First-principles data

We ran r2SCAN+rVV10 with HSE06 band edges on a tin vacancy in S3 Sn2 Te1 in C2/m, #12 (4i site at (0.25, 0, 0.5)) and found that its unpaired-spin count for q = +2 is 0.00, its unpaired-spin count for q = +1 is 1 and its unpaired-spin count for q = 0 is 0.00.
We ran r2SCAN with HSE06 band edges on a nitrogen vacancy in orthorhombic ZnSiN2 in Pna2_1, #33 (Wyck. 4a, frac. coords. 0.11 0.15 0.41) (remark: further charges may be stable) and found that its unpaired-spin count for q = +3 is 0.00, its unpaired-spin count for q = +1 is 0.00, its unpaired-spin count for q = 0 is 1, its unpaired-spin count for q = -1 is 0.00 and its unpaired-spin count for q = -2 is 1.
We ran r2SCAN with HSE06 band edges on Sb on Ge's site in SrGeTeO6 in P312 (remark: further charges may be stable) and found that its unpaired-spin count for q = +1 is 0.00 and its unpaired-spin count for q = 0 is 1.
When the germanium self-interstitial in Be1 Ge1 P2 in I-42d, #122 is calculated with r2SCAN with HSE06 band edges (remark: further charges may be stable), the unpaired-spin count for q = +3 is 1, the unpaired-spin count for q = +2 is 0.00 and the unpaired-spin count for q = 0 is 0.00.